Computed values

PBEsol + non-self-consistent spin-orbit coupling on rescaled r2SCAN geometries gives a freestanding 1.16 nm thick membrane with (100) surface orientation, made of Ir (iridium) (Fm-3m, No. 225) (6 atomic layers, with 6.7 H atoms/nm² adsorbed in an ordered layer on the top face, 300 K, current along [001]) (remark: not checked against measurements) a width-normalized ballistic conductance at ΔE_F = -0.2 eV of 19.6 G₀/nm, a width-normalized ballistic conductance at ΔE_F = -0.1 eV of 18.9 G₀/nm, a width-normalized ballistic conductance at ΔE_F = +0.1 eV of 19.8 G₀/nm and a width-normalized ballistic conductance at ΔE_F = +0.2 eV of 19.7 G₀/nm.
RPBE on rescaled r2SCAN geometries predicts that a freestanding 2.34 nm thick membrane with (110) surface orientation, made of Ta (tantalum metal) (Im-3m, No. 229) (10 atomic layers, 300 K, current along [1-1-1]) (remark: not checked against measurements) has a width-normalized ballistic conductance of 41.9 G₀/nm, a conductance per unit cross-section in the ballistic limit of 1.37 ×10¹⁵ S/m², a ballistic G/A as a fraction of the bulk value of 0.813 and a σ/σ_bulk (same constant τ) of 0.655.
RPBE on rescaled r2SCAN geometries predicts that a free-standing 0.88 nm thick (110) film of Cu (Fm-3m) (7 atomic layers, 300 K, current along [001]) (remark: not checked against measurements) has a width-normalized ballistic conductance at ΔE_F = -0.2 eV of 10.6 G₀/nm, a width-normalized ballistic conductance at ΔE_F = -0.1 eV of 10.6 G₀/nm, a width-normalized ballistic conductance at ΔE_F = +0.1 eV of 10.9 G₀/nm and a width-normalized ballistic conductance at ΔE_F = +0.2 eV of 11.0 G₀/nm.
RPBE on rescaled r2SCAN geometries gives a free-standing 0.66 nm thick (100) film of CoSi (P213) (12 atomic layers, both faces Co/Si-terminated and cut 1.32 Å above the next Co/Si layer, 300 K, current along the more conductive in-plane <100> axis) (remark: not checked against measurements; functionals differ widely on its moments) a width-normalized ballistic conductance at ΔE_F = -0.2 eV of 3.48 G₀/nm, a width-normalized ballistic conductance at ΔE_F = -0.1 eV of 4.77 G₀/nm, a width-normalized ballistic conductance at ΔE_F = +0.1 eV of 3.38 G₀/nm and a width-normalized ballistic conductance at ΔE_F = +0.2 eV of 3.54 G₀/nm.
PBEsol on rescaled r2SCAN geometries predicts that a freestanding 0.46 nm thick membrane with (100) surface orientation, made of ZrN (zirconium mononitride) (Fm-3m, No. 225) (2 atomic layers, 300 K, current along [011]) (remark: not checked against measurements) has a width-normalized ballistic conductance of 7.76 G₀/nm, a conductance per unit cross-section in the ballistic limit of 1.32 ×10¹⁵ S/m², a ballistic G/A as a fraction of the bulk value of 1.15 and a σ/σ_bulk (same constant τ) of 0.920.
PBEsol + non-self-consistent spin-orbit coupling on rescaled r2SCAN geometries gives a freestanding 0.31 nm thick membrane with (010) surface orientation, made of RhSi (rhodium monosilicide) (Pnma, No. 62) (2 atomic layers, 300 K, current along [001]) (remark: not checked against measurements; very sensitive to the Fermi level) a width-normalized ballistic conductance of 2.12 G₀/nm, a conductance per unit cross-section in the ballistic limit of 0.534 ×10¹⁵ S/m², a ballistic G/A as a fraction of the bulk value of 2.27 and a σ/σ_bulk (same constant τ) of 2.28.
DFT (r2SCAN) gives a freestanding 0.51 nm thick membrane with (10-10) surface orientation, made of WC (tungsten monocarbide) (P-6m2, No. 187) (4 atomic layers, unlike faces with the top one C-terminated, 300 K, current along [1-210]) (remark: not checked against measurements; magnetic here, unlike the bulk, perhaps spuriously; functionals differ widely on its moments) a width-normalized ballistic conductance of 8.45 G₀/nm, a conductance per unit cross-section in the ballistic limit of 1.30 ×10¹⁵ S/m², a ballistic G/A as a fraction of the bulk value of 4.90, a σ/σ_bulk (same constant τ) of 5.00 and a percentage of ballistic conductance carried by majority-spin electrons of 51 %.
DFT (r2SCAN) predicts that a freestanding 0.71 nm thick membrane with (111) surface orientation, made of Al3Sc (scandium trialuminide) (Pm-3m, No. 221) (3 atomic layers, with 3.5 Cl atoms/nm² adsorbed in an ordered layer on the top face, 300 K, current along [10-1]) (remark: not checked against measurements) has a width-normalized ballistic conductance at ΔE_F = -0.2 eV of 3.16 G₀/nm, a width-normalized ballistic conductance at ΔE_F = -0.1 eV of 2.36 G₀/nm, a width-normalized ballistic conductance at ΔE_F = +0.1 eV of 3.49 G₀/nm and a width-normalized ballistic conductance at ΔE_F = +0.2 eV of 3.32 G₀/nm.
DFT (r2SCAN) predicts that a freestanding 1.82 nm thick membrane with (110) surface orientation, made of NiAl (nickel monoaluminide) (Pm-3m, No. 221) (9 atomic layers, with 8.6 O atoms/nm² adsorbed in an ordered layer on the top face, 300 K, current along [1-10]) (remark: not checked against measurements) has a width-normalized ballistic conductance at ΔE_F = -0.2 eV of 12.5 G₀/nm, a width-normalized ballistic conductance at ΔE_F = -0.1 eV of 13.1 G₀/nm, a width-normalized ballistic conductance at ΔE_F = +0.1 eV of 13.5 G₀/nm and a width-normalized ballistic conductance at ΔE_F = +0.2 eV of 13.3 G₀/nm.
DFT (r2SCAN) predicts that a free-standing 0.64 nm thick (001) film of TiSi2 (Fddd) (with a the shortest axis and c the longest, 3 atomic layers, with 5.1 N atoms/nm² adsorbed in an ordered layer on the top face, 300 K, current along [100]) (remark: not checked against measurements) has a width-normalized ballistic conductance at ΔE_F = -0.2 eV of 4.04 G₀/nm, a width-normalized ballistic conductance at ΔE_F = -0.1 eV of 3.62 G₀/nm, a width-normalized ballistic conductance at ΔE_F = +0.1 eV of 3.69 G₀/nm and a width-normalized ballistic conductance at ΔE_F = +0.2 eV of 4.64 G₀/nm.
RPBE on rescaled r2SCAN geometries predicts that a freestanding 1.13 nm thick membrane with (110) surface orientation, made of MoSi2 (moly disilicide) (I4/mmm, No. 139) (5 atomic layers, with 5.6 F atoms/nm² adsorbed in an ordered layer on the top face, 300 K, current along [1-1-1]) (remark: not checked against measurements) has a width-normalized ballistic conductance at ΔE_F = -0.2 eV of 7.44 G₀/nm, a width-normalized ballistic conductance at ΔE_F = -0.1 eV of 5.34 G₀/nm, a width-normalized ballistic conductance at ΔE_F = +0.1 eV of 4.01 G₀/nm and a width-normalized ballistic conductance at ΔE_F = +0.2 eV of 4.89 G₀/nm.
RPBE on rescaled r2SCAN geometries predicts that a free-standing 0.62 nm thick (100) film of Au (Fm-3m) (3 atomic layers, 300 K, current along [011]) (remark: not checked against measurements) has a width-normalized ballistic conductance of 7.44 G₀/nm, a conductance per unit cross-section in the ballistic limit of 0.915 ×10¹⁵ S/m², a ballistic G/A as a fraction of the bulk value of 1.05 and a σ/σ_bulk (same constant τ) of 1.08.
PBEsol on rescaled r2SCAN geometries predicts that a freestanding 0.21 nm thick membrane with (110) surface orientation, made of IrAl (Pm-3m, No. 221) (1 atomic layer, 300 K, current along [001]) (remark: not checked against measurements) has a width-normalized ballistic conductance at ΔE_F = -0.2 eV of 5.37 G₀/nm, a width-normalized ballistic conductance at ΔE_F = -0.1 eV of 5.30 G₀/nm, a width-normalized ballistic conductance at ΔE_F = +0.1 eV of 4.75 G₀/nm and a width-normalized ballistic conductance at ΔE_F = +0.2 eV of 3.46 G₀/nm.
PBEsol on rescaled r2SCAN geometries gives a freestanding 0.56 nm thick membrane with (001) surface orientation, made of NiSi (nickel monosilicide) (Pnma, No. 62) (8 atomic layers, both faces Si-terminated and cut 0.59 Å above the next Ni layer, 300 K, current along [010]) (remark: not checked against measurements; a slightly lower magnetic state may exist) a width-normalized ballistic conductance at ΔE_F = -0.2 eV of 4.92 G₀/nm, a width-normalized ballistic conductance at ΔE_F = -0.1 eV of 6.60 G₀/nm, a width-normalized ballistic conductance at ΔE_F = +0.1 eV of 6.50 G₀/nm and a width-normalized ballistic conductance at ΔE_F = +0.2 eV of 6.22 G₀/nm.
PBEsol + non-self-consistent spin-orbit coupling on rescaled r2SCAN geometries gives a freestanding 0.7 nm thick membrane with (110) surface orientation, made of Nb (niobium metal) (Im-3m, No. 229) (3 atomic layers, 300 K, current along [1-1-1]) (remark: not checked against measurements) a width-normalized ballistic conductance at ΔE_F = -0.2 eV of 13.6 G₀/nm, a width-normalized ballistic conductance at ΔE_F = -0.1 eV of 13.5 G₀/nm, a width-normalized ballistic conductance at ΔE_F = +0.1 eV of 13.5 G₀/nm and a width-normalized ballistic conductance at ΔE_F = +0.2 eV of 13.4 G₀/nm.
DFT (r2SCAN) predicts that a freestanding 1.04 nm thick membrane with (100) surface orientation, made of RuAl (ruthenium monoaluminide) (Pm-3m, No. 221) (7 atomic layers, both faces Al-terminated, with 5.6 N atoms/nm² adsorbed in an ordered layer on the top face, 300 K, current along [010]) (remark: not checked against measurements) has a width-normalized ballistic conductance of 7.56 G₀/nm, a conductance per unit cross-section in the ballistic limit of 0.561 ×10¹⁵ S/m², a ballistic G/A as a fraction of the bulk value of 0.443, a σ/σ_bulk (same constant τ) of 0.477 and a G_bal/G_bal,clean along the same crystal direction of 0.742.
DFT (r2SCAN) predicts that a freestanding 1.77 nm thick membrane with (001) surface orientation, made of NbAs (niobium monoarsenide) (I4_1md, No. 109) (12 atomic layers, unlike faces with the top one Nb-terminated, with 8.3 N atoms/nm² adsorbed in an ordered layer on the top face, 300 K, current along the less conductive in-plane <100> axis) (remark: not checked against measurements) has a width-normalized ballistic conductance of 6.02 G₀/nm, a conductance per unit cross-section in the ballistic limit of 0.264 ×10¹⁵ S/m², a ballistic G/A as a fraction of the bulk value of 5.23 and a σ/σ_bulk (same constant τ) of 4.11.
RPBE on rescaled r2SCAN geometries predicts that a freestanding 0.19 nm thick membrane with (100) surface orientation, made of Mo3Al (Pm-3n, No. 223) (1 atomic layer, both faces Al/Mo-terminated, 300 K, current along the more conductive in-plane <100> axis) (remark: not checked against measurements; functionals differ widely on its moments; very sensitive to the Fermi level) has a width-normalized ballistic conductance of 4.54 G₀/nm, a conductance per unit cross-section in the ballistic limit of 1.88 ×10¹⁵ S/m², a ballistic G/A as a fraction of the bulk value of 3.33, a σ/σ_bulk (same constant τ) of 6.90 and a fraction of the ballistic conductance carried by the more conductive spin channel of 50 %.
r2SCAN on rescaled PBEsol geometries gives a freestanding 0.42 nm thick membrane with (100) surface orientation, made of CoAl (cobalt monoaluminide) (Pm-3m, No. 221) (3 atomic layers, both faces Al-terminated, 300 K, current along [010]) (remark: not checked against measurements) a width-normalized ballistic conductance of 5.35 G₀/nm, a conductance per unit cross-section in the ballistic limit of 0.979 ×10¹⁵ S/m², a ballistic G/A as a fraction of the bulk value of 2.35, a σ/σ_bulk (same constant τ) of 3.72 and a percentage of ballistic conductance carried by majority-spin electrons of 85 %.
DFT (r2SCAN) gives a freestanding 1.12 nm thick membrane with (110) surface orientation, made of Mo (molybdenum) (Im-3m, No. 229) (5 atomic layers, with 7.1 H atoms/nm² adsorbed in an ordered layer on the top face, 300 K, current along [1-1-1]) (remark: not checked against measurements) a width-normalized ballistic conductance of 16.8 G₀/nm, a conductance per unit cross-section in the ballistic limit of 1.16 ×10¹⁵ S/m², a ballistic G/A as a fraction of the bulk value of 0.967, a σ/σ_bulk (same constant τ) of 0.669 and a G_bal/G_bal,clean along the same crystal direction of 0.877.
RPBE on rescaled r2SCAN geometries predicts that a freestanding 1.1 nm thick membrane with (11-20) surface orientation, made of Os (osmium) (P6_3/mmc, No. 194) (8 atomic layers, 300 K, current along [1-100]) (remark: not checked against measurements; the relaxation wasn't fully converged; functionals differ widely on its moments) has a width-normalized ballistic conductance of 10.3 G₀/nm, a conductance per unit cross-section in the ballistic limit of 0.722 ×10¹⁵ S/m², a ballistic G/A as a fraction of the bulk value of 0.646 and a σ/σ_bulk (same constant τ) of 0.211.
DFT (r2SCAN) predicts that a freestanding 0.66 nm thick membrane with (100) surface orientation, made of TaP (tantalum monophosphide) (I4_1md, No. 109) (4 atomic layers, 300 K, current along [001]) (remark: not checked against measurements) has a width-normalized ballistic conductance at ΔE_F = -0.2 eV of 1.60 G₀/nm, a width-normalized ballistic conductance at ΔE_F = -0.1 eV of 1.23 G₀/nm, a width-normalized ballistic conductance at ΔE_F = +0.1 eV of 2.13 G₀/nm and a width-normalized ballistic conductance at ΔE_F = +0.2 eV of 2.77 G₀/nm.
PBEsol + non-self-consistent spin-orbit coupling on rescaled r2SCAN geometries predicts that a freestanding 0.43 nm thick membrane with (110) surface orientation, made of Mo3Si (trimolybdenum silicide) (Pm-3n, No. 223) (5 atomic layers, both faces Si-terminated, 300 K, current along [1-10]) (remark: not checked against measurements) has a width-normalized ballistic conductance at ΔE_F = -0.2 eV of 4.85 G₀/nm, a width-normalized ballistic conductance at ΔE_F = -0.1 eV of 4.38 G₀/nm, a width-normalized ballistic conductance at ΔE_F = +0.1 eV of 3.38 G₀/nm and a width-normalized ballistic conductance at ΔE_F = +0.2 eV of 3.66 G₀/nm.
RPBE on rescaled r2SCAN geometries predicts that a freestanding 0.41 nm thick membrane with (100) surface orientation, made of Ag (elemental silver) (Fm-3m, No. 225) (2 atomic layers, 300 K, current along [001]) (remark: not checked against measurements) has a width-normalized ballistic conductance at ΔE_F = -0.2 eV of 4.97 G₀/nm, a width-normalized ballistic conductance at ΔE_F = -0.1 eV of 5.09 G₀/nm, a width-normalized ballistic conductance at ΔE_F = +0.1 eV of 5.30 G₀/nm and a width-normalized ballistic conductance at ΔE_F = +0.2 eV of 5.40 G₀/nm.